Calculated properties

## InGaZnO$_4$ (amorphous, low density, 4.75 g/cm³), Ga atom (neighbours O at 1.79, 1.83, 1.89 and 1.94 Å; nearest metal Zn at 2.89 Å; 6.19 Å from the defect) at an O vacancy holding one H (charge 0; as H on metal; the missing O was bonded to 1 Ga and 2 Zn; nearest metals Ga at 1.7 Å, Zn at 2.8 Å, Zn at 2.8 Å, In at 3.0 Å and In at 3.6 Å)
DFT (r2SCAN) results
remark: a learned potential made the glass; this form is never the stable one in HSE06
net s spin on the atom (in its PAW sphere): 0.005 electrons
net p spin on the atom (in its PAW sphere): 0.004 electrons
net d spin on the atom (in its PAW sphere): 0.001 electrons